Crystal; Space group; Case; Method; Remark; Result; lab value
TbPS; Pnma; absolute temperature 600 K; r²SCAN; -; "frequency below which heat is carried in 100 nm grains (50%) 76 cm-1; frequency below which heat is carried in 100 nm grains (90%) 170 cm-1"; -
Cs2KMnF6; I4/mmm; -; r2SCAN+U; -; "rms displacement along one axis at 0 K (Cs) 0.047 Å; rms displacement along one axis at 0 K (K) 0.055 Å; rms displacement along one axis at 0 K (Mn) 0.042 Å; rms displacement along one axis at 0 K (F) 0.074 Å"; -
trigonal SrGe2; -; electrons; r2SCAN + SOC; The undoped crystal's own electrons and holes change the coefficient by 10 μV/K or more up to 10²¹ per cm³ at 300 K, up to 10²¹ at 600 K and up to 10²¹ at 900 K, and the second set's often at heavier doping and lower temperature too. Those values hang on the overlap, and on giving electrons and holes the same relaxation time. r2SCAN can close a real gap. HSE06 gives these bands no gap; "Seebeck coefficient at 300 K (doping 1e+18 per cm³) -19 μV/K; Seebeck coefficient at 300 K (doping 1e+19 per cm³) -19 μV/K; Seebeck coefficient at 300 K (doping 1e+20 per cm³) -23 μV/K; Seebeck coefficient at 300 K (doping 1e+21 per cm³) -28 μV/K"; -
BiInSe3; R3m; -; r2SCAN+rVV10; -; "vibrational free energy (50 K) 19 meV/atom; vibrational free energy (100 K) 12 meV/atom; vibrational free energy (200 K) -16 meV/atom; vibrational free energy (298 K) -56 meV/atom; vibrational free energy (600 K) -223 meV/atom; vibrational free energy (1000 K) -504 meV/atom"; -
Li6WN4; P42/nmc; absolute temperature 600 K; r²SCAN; -; "lattice thermal conductivity 4.4 W/(m K); isotopically pure lattice thermal conductivity 4.5 W/(m K); lattice thermal conductivity in 100 nm grains 3.4 W/(m K); lattice thermal diffusivity 1.2 mm²/s; isochoric heat capacity 3.80 MJ/(m³ K); heat capacity weighted anharmonic linewidth percent of frequency 3.9"; -
Sc2TiO5; Cmc21; -; r²SCAN; -; "largest Pockels coefficient 3.65 pm/V; largest n3r 33.2 pm/V; largest n3r over the permittivity along the field 1.54 pm/V"; -
ordered NiGe0.5Si0.5; Pmc21; -; r²SCAN; -; "mean on site force constant (Ni) 156 N/m; mean on site force constant (Ge) 177 N/m; mean on site force constant (Si) 148 N/m"; -
Ca2BN2Cl; Pnma; absolute temperature 600 K; r²SCAN; -; "frequency below which heat is carried in 100 nm grains (50%) 86 cm-1; frequency below which heat is carried in 100 nm grains (90%) 219 cm-1"; -
beta-Li2TiO3; C2/c; -; r²SCAN; -; static dielectric constant 30.4; static permittivity 22 (rock salt superstructure, ceramic, at microwave frequency)
SnB4S7; Pmn21; -; r²SCAN; -; "energy above hull 16 meV/atom; cohesive energy 4.54 eV/atom; density 3.28 g/cm³; formation energy with spin-orbit coupling -0.479 eV/atom"; -
BaSrMgSb2; Cmc21; -; r2SCAN+rVV10 and r2SCAN; -; "strongest Raman line 88 cm-1; strongest Raman line percent of area 11; strongest Raman line efficiency 500 ×10⁻⁹ per cm per sr; total Raman efficiency 4700 ×10⁻⁹ per cm per sr; mean electronic permittivity 8.68"; -
VB4O7; Cmcm; -; r2SCAN+U; -; "vibrational free energy (50 K) 122 meV/atom; vibrational free energy (100 K) 122 meV/atom; vibrational free energy (200 K) 119 meV/atom; vibrational free energy (298 K) 112 meV/atom; vibrational free energy (600 K) 67 meV/atom; vibrational free energy (1000 K) -40 meV/atom"; -
CaZn3F8; Cm; -; r²SCAN; -; "largest longitudinal e 0.96 C/m²; largest longitudinal d 10.0 pC/N; largest shear d 11.4 pC/N; size of hydrostatic d 7.0 pC/N; largest longitudinal g 113 mV m/N; largest thickness coupling k2 8.8 %"; -
Cs2CeBr4Cl2; C2/m; -; r2SCAN+rVV10; -; "mean on site force constant (Cs) 20 N/m; mean on site force constant (Ce) 210 N/m; mean on site force constant (Br) 50 N/m; mean on site force constant (Cl) 52 N/m"; -
spinel MnFe2O4; Fd-3m; Mn 2p3/2 core level; HSE06; -; binding energy from the valence band top 637.63 eV; -
MgHgTe2; P-4m2; holes; HSE06 + SOC; -; "Seebeck coefficient at 300 K (doping 1e+18 per cm³) 467 μV/K; Seebeck coefficient at 300 K (doping 1e+19 per cm³) 280 μV/K; Seebeck coefficient at 300 K (doping 1e+20 per cm³) 121 μV/K; Seebeck coefficient at 300 K (doping 1e+21 per cm³) 35 μV/K"; -